## bare RuO$_{2}$(110) surface, ordered monolayer of the phosphonic acid C4H11O3P (R-PO(OH)2 → RPO3H* + H*, R = butyl, H* on a surface anion), 3.4 molecules per square nanometre, with 2 in the computational cell
BEEF-vdW on rev-vdW-DF2 geometries results
remark: not checked against measurements; r2SCAN+rVV10's magnetism here may be an artefact
substrate work function before coating: 5.79 eV

## bare Ti(0001), ordered monolayer of the phosphonic acid C8H19O3P (R-PO(OH)2 → RPO3H* + ½ H2, R = octyl), 4.49 molecules per nm², 1 per cell
rev-vdW-DF2 results
remark: not checked against measurements; r2SCAN+rVV10's magnetism here may be an artefact
substrate work function before coating: 4.58 eV

## pristine (111) facet of Ni, ordered monolayer of the phosphonic acid C2H7O3P (R-PO(OH)2 → RPO3H* + ½ H2, R = ethyl), 3.21 molecules per square nanometre, with 1 in the computational cell
optB88-vdW on rev-vdW-DF2 geometries results
remark: not checked against measurements; noisy by about 0.05 eV
substrate work function before coating: 5.38 eV

## pristine (0001) facet of Ru, ordered monolayer of the sulfonic acid C10H5F17O3S (R-SO3H → RSO3* + ½ H2, R = 1H,1H,2H,2H-perfluorodecyl), 3.17 molecules per square nanometre, with 2 in the computational cell
optB88-vdW on rev-vdW-DF2 geometries results
remark: not checked against measurements; noisy by about 0.05 eV
substrate work function before coating: 5.32 eV

## pristine (111) facet of Al, ordered monolayer of the amine C6H7N (R-NH2 → RNH2*, R = phenyl), 4.84 molecules per square nanometre, with 2 in the computational cell
r2SCAN+rVV10 on rev-vdW-DF2 geometries results
remark: not checked against measurements
substrate work function before coating: 4.16 eV

## pristine (110) facet of Cu, ordered monolayer of the thiol C8H18S (R-SH → RS* + ½ H2, R = octyl), 4.46 molecules per square nanometre, with 2 in the computational cell
BEEF-vdW on rev-vdW-DF2 geometries results
remark: not checked against measurements
substrate work function before coating: 4.65 eV

## pristine (111) facet of Pt, ordered monolayer of the sulfonic acid C4H10O3S (R-SO3H → RSO3* + ½ H2, R = butyl), 5 molecules per square nanometre, with 1 in the computational cell
r2SCAN+rVV10 on rev-vdW-DF2 geometries results
remark: not checked against measurements
substrate work function before coating: 5.84 eV

## bare Ir(111), ordered monolayer of the sulfonic acid C4H10O3S (R-SO3H → RSO3* + ½ H2, R = butyl), 4.49 molecules per nm², 2 per cell
BEEF-vdW on rev-vdW-DF2 geometries results
remark: not checked against measurements
substrate work function before coating: 5.72 eV

## bare NiAl(110), ordered monolayer of the thiol C6H6S (R-SH → RS* + ½ H2, R = phenyl), 3.46 molecules per nm², 2 per cell
optB88-vdW on rev-vdW-DF2 geometries results
remark: not checked against measurements; noisy by about 0.05 eV
substrate work function before coating: 4.89 eV

## bare θ-TaN(0001), ending in Ta, ordered monolayer of the phosphonic acid C6H7O3P (R-PO(OH)2 → RPO3H* + ½ H2, R = phenyl), 4.48 molecules per nm², 2 per cell
BEEF-vdW on rev-vdW-DF2 geometries results
remark: not checked against measurements
substrate work function before coating: 5.26 eV

## pristine (0001) facet of Re, ordered monolayer of the carboxylic acid C19H38O2 (R-COOH → RCOO* + ½ H2, R = octadecyl), 3.81 molecules per square nanometre, with 1 in the computational cell
optB88-vdW on rev-vdW-DF2 geometries results
remark: not checked against measurements; noisy by about 0.05 eV
substrate work function before coating: 5.26 eV

## bare CoSi2(111), ending in a Si-Co-Si trilayer, ordered monolayer of the carboxylic acid C9H18O2 (R-COOH → RCOO* + ½ H2, R = octyl), 5.47 molecules per square nanometre, with 2 in the computational cell
rev-vdW-DF2 results
remark: not checked against measurements
substrate work function before coating: 5.31 eV